Computed values

DFT (r2SCAN) run on Sr₄LiSi₄N₈F in P4nc finished: bulk modulus K = 132 GPa
DFT (r2SCAN) run on La₃SiN₃Se₂ in R-3 finished: 5d orbital population per La atom (occupied states) = 1.5, centre of gravity of the occupied La 5d states with respect to the top of the valence band = -1.92 eV, 4f orbital population per La atom (occupied states) = 0.2, centre of gravity of the occupied La 4f states with respect to the top of the valence band = -1.00 eV, 3p orbital population per Si atom (occupied states) = 1.1, centre of gravity of the occupied Si 3p states with respect to the top of the valence band = -3.76 eV
DFT (r2SCAN) run on Ba3Fe2SnO9 in P-3m1 finished: average spin moment per Fe atom including induced moments = 3.98 Bohr magnetons
r2SCAN+U run on Np₂PaO₆ in Immm finished: Pa 6d projected DOS at the Fermi level (states/eV per Pa atom) = 0.016, Pa 5f projected DOS at the Fermi level (states/eV per Pa atom) = 0.13, Np 6d projected DOS at the Fermi level (states/eV per Np atom) = 0.021, Np 5f projected DOS at the Fermi level (states/eV per Np atom) = 1.04, O 2p projected DOS at the Fermi level (states/eV per O atom) = 0.026
DFT (r2SCAN) run on RbBaAlH6 in F-43m finished: formation energy per atom = -0.45 eV atom⁻¹
DFT (r2SCAN) run on AlOsRuTa in F-43m finished: Ta 5d projected DOS at the Fermi level (states/eV per Ta atom) = 0.038, Ru 4d projected DOS at the Fermi level (states/eV per Ru atom) = 0.014, Os 5d projected DOS at the Fermi level (states/eV per Os atom) = 0.012, Al 3p projected DOS at the Fermi level (states/eV per Al atom) = 0.001
DFT (r2SCAN) run on SrNi2RhGa4 in R-3m finished: imaginary part of the interband dielectric function at 0.5 eV = 31, imaginary part of the interband dielectric function at 0.75 eV = 39, imaginary part of the interband dielectric function at 1 eV = 21, imaginary part of the interband dielectric function at 1.25 eV = 25, imaginary part of the interband dielectric function at 1.5 eV = 23, imaginary part of the interband dielectric function at 2 eV = 12
DFT (r2SCAN) run on Li2USeS2 in C2/m finished: net spin moment = 0.33 μB/atom
DFT (r2SCAN) run on Rh₃LaSi₇ in R-3c finished: average Bader volume of La = 18.4 Å³, average Bader volume of Rh = 18.3 Å³, average Bader volume of Si = 14.1 Å³
DFT (r2SCAN) run on Sr2Ag4In5 in Immm finished: formation energy per atom = -0.29 eV atom⁻¹
r2SCAN+rVV10 run on Bi₂AuCa₄ in R-3m finished: λ at the reflectance dip = 400 nm, dip reflectance = 48 %
DFT (r2SCAN) run on Ba2Zn7Al in P-4m2 finished: C11 = 88.9 GPa, C12 = 13.3 GPa, C13 = 37.3 GPa, C33 = 51.4 GPa, C44 = 27.9 GPa, C66 = 1.3 GPa
r2SCAN+rVV10 run on Y₁₀C₃Bi₄ in I4/mmm finished: colour parameter L* = 60, CIE a* = 5, b* coordinate in CIELAB colour space = -10, chroma in the CIE L*a*b* colour space = 11
DFT (r2SCAN) run on Ni₁₅Fe₄W in P4/mmm finished: Fe-projected spin moment magnitude from a calculation with spin-orbit coupling = 3.23 Bohr magnetons
DFT (r2SCAN) run on InMnRh₂ in Fm-3m finished: G = 79.2 GPa, Young's modulus = 206 GPa, ν = 0.30, theoretical density = 10.2 g/cm3, incompressibility K = 174 GPa, universal anisotropy = 0.55
r2SCAN shifted to the HSE06 gap run on Ti₃MgLa₂Ra₂O₁₂ in R-3m finished: refractive index in the long-wavelength limit = 2.22, optical dielectric constant = 4.91, refractive index at a wavelength of 589 nm = 2.29, long-wavelength birefringence = 0.029, birefringence at 589 nm = 0.031, Abbe coefficient = 23
r2SCAN+rVV10 run on C₇H₁₃NO₄ in Pc finished: 2p orbital population per C atom (occupied states) = 2.6, centre of gravity of the occupied C 2p states with respect to the top of the valence band = -5.08 eV, 1s orbital population per H atom (occupied states) = 0.6, centre of gravity of the occupied H 1s states with respect to the top of the valence band = -4.98 eV, 2p orbital population per O atom (occupied states) = 4.5, centre of gravity of the occupied O 2p states with respect to the top of the valence band = -3.16 eV
DFT (r2SCAN) run on GaCu₂Pd₆ in Fmmm finished: mean imaginary dielectric constant ε₂ due to interband transitions at wavelengths of 800 to 2500 nm = 32
r2SCAN+rVV10 run on PuAg₂K₂Te₄ in C2/m finished: average net Bader charge per K atom = 0.80 e, average net Bader charge per Ag atom = 0.08 e, average net Bader charge per Pu atom = 1.62 e, average net Bader charge per Te atom = -0.84 e
DFT (r2SCAN) run on Pd₅Sc₆Si in Cmmm finished: 3d orbital population per Sc atom (occupied states) = 1.8, band center ε_3d − EF of occupied Sc states = -2.40 eV, 4d orbital population per Pd atom (occupied states) = 9.3, band center ε_4d − EF of occupied Pd states = -3.63 eV, 3p orbital population per Si atom (occupied states) = 3.4, band center ε_3p − EF of occupied Si states = -2.81 eV
DFT (r2SCAN) run on CuPd₂Ni in P4/mmm finished: imaginary part of the interband dielectric function at 0.5 eV = 64, imaginary part of the interband dielectric function at 0.75 eV = 48, imaginary part of the interband dielectric function at 1 eV = 30, imaginary part of the interband dielectric function at 1.25 eV = 28, imaginary part of the interband dielectric function at 1.5 eV = 27, imaginary part of the interband dielectric function at 2 eV = 17
DFT (r2SCAN) run on Sr3Rh7Cu2 in R-3m (remark: metallic, and in good metals electrons carry most of the heat) finished: bulk-to-shear modulus ratio = 2.65, P-wave velocity VP = 4.68 km/s, sound velocity vT (shear mode) = 2.35 km/s, mean acoustic wave velocity = 2.63 km/s, Debye temperature TD = 300 K, κL,min = 0.76 W m-1 K-1
r2SCAN+rVV10 run on C₁₂H₂₂CdCl₂N₄S₂ in P-1 finished: me* (DOS) = 5.1 m_0, effective conduction band density of states (300 K) = 2.9e+20 cm^-3, energy distance from the lowest conduction band to the next = 0.51 eV, valence-band hole effective mass = 12 m_0, m*_DOS,h = 9.6 m_0, VB effective density of states at 300 K = 7.5e+20 cm^-3
DFT (r2SCAN) run on Zn₆AgPd₅ in Cmmm finished: imaginary part of the interband dielectric function at 3 eV = 7.7, imaginary part of the interband dielectric function at 5 eV = 6.4
DFT (r2SCAN) run on RaBi2Nb2O9 in Fmm2 finished: E above hull = 20 meV per atom, E_coh = 5.60 eV atom⁻¹, theoretical density = 7.89 g/cm3, ΔHf (incl. SOC) = -2.359 eV atom⁻¹
r2SCAN + spin-orbit coupling run on ZnCd₂S₃ in Imm2 finished: valence-band spin splitting = 0.00 meV, conduction-band spin splitting = 0.00 meV
r2SCAN+rVV10 run on C₄H₈ClNO₂S in P2₁/c finished: average Bader volume of C = 9.5 Å³, average Bader volume of H = 4.4 Å³, average Bader volume of O = 17.5 Å³, average Bader volume of N = 10.8 Å³, average Bader volume of S = 22.1 Å³, average Bader volume of Cl = 32.0 Å³
r2SCAN shifted to the HSE06 gap run on CuGdOTe in P4/nmm finished: refractive index in the long-wavelength limit = 2.73, optical dielectric constant = 7.45, refractive index at a wavelength of 589 nm = 2.95, long-wavelength birefringence = 0.028, birefringence at 589 nm = 0.048, direct absorption onset at α = 1 μm⁻¹ = 2.61 eV
DFT (r2SCAN) run on Zr2MnRu5B2 in P4/mbm finished: EFG tensor eigenvalue Vzz for Zr = 6.00 ×10²¹ V/m², η of the EFG at Zr = 0.66, magnitude of CQ(Zr) = 25.5 MHz, highest zero-field quadrupole resonance frequency of the Zr nuclei = 7.14 MHz, EFG tensor eigenvalue Vzz for Mn = -0.37 ×10²¹ V/m², η of the EFG at Mn = 0.00
DFT (r2SCAN) run on In₄CuMg in I4/mcm finished: Drude plasma frequency = 5.95 eV, root-mean-square Fermi velocity = 9.86 ×10⁵ m/s, λ × ρ0 = 14.9 ×10⁻¹⁶ Ω m², lowest plasma frequency ωp = 5.52 eV, highest plasma frequency ωp in any direction = 6.74 eV, product of bulk resistivity and mean free path (ρ0λ) along the optimal axis = 12.6 ×10⁻¹⁶ Ω m²
r2SCAN+U run on MgNiCo2O6 in P-1 finished: maximum sphere-projected spin moment = 1.65 Bohr magnetons
DFT (r2SCAN) run on MgCuZn in P-4m2 finished: Fermi-level density of states = 0.24 per eV per atom